Calculated properties

WSi [P4/nmm] | WC (remark: without LO-TO splitting) | highest Γ-point phonon frequency: 386 cm-1